{"compound": "IrRu₄Co", "space_group": "Amm2", "method": "r²SCAN", "Co–Ru nearest-neighbor distance [Å]": 2.59, "first-neighbor distance r(Ru–Ru) [Å]": 2.59, "Ru–Ir nearest-neighbor distance [Å]": 2.63}
{"compound": "Rb₂SeI₂Br₄", "space_group": "I4/m", "method": "r2SCAN+rVV10 shifted to the HSE06 gap", "theoretical blueshift of the absorption onset from the bandgap [eV]": 0.35, "direct-transition absorption onset at α = 10 × 10⁴ cm⁻¹ [eV]": 2.44, "optical absorption coefficient for vertical transitions at a wavelength of 589 nm [per μm]": 0.00, "ideal solar cell efficiency for a 0.5 μm thick absorber with direct absorption only [%]": 14.5}
{"compound": "SnTa3Te6", "space_group": "P63/mcm", "method": "r2SCAN+rVV10", "bare intraband plasma frequency ħω_p [eV]": 1.97, "minimum unscreened ħω_p over polarizations [eV]": 1.24, "energy of the lowest plasmon mode [eV]": 17.80, "total solar absorptance of an opaque surface [%]": 61, "VLT (10 nm film) [%]": 34, "energy width ΔE of the hyperbolic window [eV]": 0.00}
{"compound": "HgHI", "space_group": "C2", "method": "r2SCAN+rVV10", "effective mass of electrons in the layer plane [m₀]": 0.58, "electron effective mass mn* (density of states) [m₀]": 1.5, "300 K effective density of conduction-band states NC [cm^-3]": 4.7e+19, "energy separation to the next conduction band [eV]": 1.31, "mh* [m₀]": 4.9, "mh* (∥ layers) [m₀]": 4.2}
{"compound": "CsTlTcBr6", "space_group": "C2", "method": "HSE", "theoretical smallest direct band-gap energy Eg,dir [eV]": 2.31}
{"compound": "Zr4Ta3", "space_group": "I4/mmm", "method": "r²SCAN", "zirconium 4d occupation number per atom": 3.2, "occupied Zr 4d band centre relative to EF [eV]": -1.39, "tantalum 5d occupation number per atom": 4.0, "occupied Ta 5d band centre relative to EF [eV]": -1.58}
{"compound": "CrRb₄Br₆", "space_group": "P4/mnc", "method": "r2SCAN+U+rVV10", "μ0M [T]": 0.12}
{"compound": "Sn₃AuCa₃Ge₂", "space_group": "P6̄2m", "method": "r²SCAN", "germanium 4s occupation number per atom": 1.6, "occupied Ge 4s band centre relative to EF [eV]": -8.38, "germanium 4p occupation number per atom": 3.4, "occupied Ge 4p band centre relative to EF [eV]": -2.55}
{"compound": "K3YIn2O6", "space_group": "C2/m", "method": "r²SCAN", "me* along a [m₀]": 0.34, "electron effective mass along [010] [m₀]": 0.34, "conduction-band effective mass normal to the (001) plane [m₀]": 0.48}
{"compound": "Ir₃RuLa₂Si₄", "space_group": "P4̄m2", "method": "r²SCAN", "shear modulus [GPa]": 103, "Young modulus [GPa]": 252, "negative ratio of transverse to axial strain": 0.22, "ρ [g/cc]": 10, "bulk modulus under hydrostatic loading [GPa]": 144, "universal elastic anisotropy index": 0.37}
{"compound": "ZrHfSbP", "space_group": "P6₃mc", "method": "r²SCAN", "Hf-site Vzz [×10²¹ V/m²]": -5.32, "EFG asymmetry parameter η at the Hf site": 0.00, "Hf quadrupolar coupling magnitude [MHz]": 433, "highest pure quadrupole resonance frequency of hafnium [MHz]": 92.9, "Zr-site Vzz [×10²¹ V/m²]": -1.74, "EFG asymmetry parameter η at the Zr site": 0.00}
{"compound": "AgMoZr₆", "space_group": "I4/mmm", "method": "r²SCAN", "interband imaginary permittivity ε″ at 0.5 eV": 85, "interband imaginary permittivity ε″ at 0.75 eV": 62, "interband imaginary permittivity ε″ at 1 eV": 45, "interband imaginary permittivity ε″ at 1.25 eV": 35, "interband imaginary permittivity ε″ at 1.5 eV": 33, "interband imaginary permittivity ε″ at 2 eV": 25}
{"compound": "Rb₃SbO₄", "space_group": "I4̄2m", "method": "r2SCAN+rVV10", "electron effective mass m* [m₀]": 0.49}
{"compound": "GdNiSb2", "space_group": "P4/nmm", "method": "r²SCAN", "absorption cross section per unit volume of a small sphere in water from 400 to 700 nm [μm²/μm³]": 18, "absorption cross section per unit volume of a small sphere in water from 700 to 1350 nm [μm²/μm³]": 6.1}
{"compound": "RbPbMn2I8", "space_group": "P-3", "method": "r2SCAN+U+rVV10", "net magnetic moment μ [Bohr magnetons per atom]": 0.75}
{"compound": "AlPt₅Cr₂", "space_group": "Pbam", "method": "r²SCAN", "μ0M [T]": 0.71, "electron spin polarisation at εF [%]": 83}
{"compound": "InBaSb", "space_group": "Pnma", "method": "r2SCAN+rVV10", "interband imaginary permittivity ε″ at 0.5 eV": 19, "interband imaginary permittivity ε″ at 0.75 eV": 7.9, "interband imaginary permittivity ε″ at 1 eV": 4.9, "interband imaginary permittivity ε″ at 1.25 eV": 6.7, "interband imaginary permittivity ε″ at 1.5 eV": 10, "interband imaginary permittivity ε″ at 2 eV": 17}
{"compound": "CaY5", "space_group": "P-62m", "method": "r²SCAN", "Drude plasma energy ħΩ_p [eV]": 1.65, "rms band velocity at the Fermi level [×10⁵ m/s]": 2.31, "product of resistivity and mean free path [×10⁻¹⁶ Ω m²]": 45.3, "minimum unscreened plasma frequency [eV]": 1.04, "maximum plasma energy ħω_p [eV]": 1.88, "ρλ along the most favorable axis [×10⁻¹⁶ Ω m²]": 35.9}
{"compound": "Na2GdOsO6", "space_group": "C2/m", "method": "r²SCAN", "net magnetic moment μ [Bohr magnetons per atom]": 0.00}
{"compound": "GaSrF₅", "space_group": "I4/m", "method": "r²SCAN", "Ga–F nearest-neighbor distance [Å]": 1.82, "Sr–F nearest-neighbor distance [Å]": 2.37}
{"compound": "CoYSr₂O₆", "space_group": "I4/mmm", "method": "r2SCAN+U", "theoretical E_gap [eV]": 0.71}
{"compound": "InTl₂Cs₃Cl₆", "space_group": "C2/m", "method": "HSE", "theoretical E_gap [eV]": 3.73}
{"compound": "Sn₂FeCa₂", "space_group": "C2/m", "method": "r²SCAN", "formation energy [eV per atom]": -0.45}
{"compound": "KLiVF6", "space_group": "C2", "method": "HSE", "theoretical smallest direct band-gap energy Eg,dir [eV]": 3.41}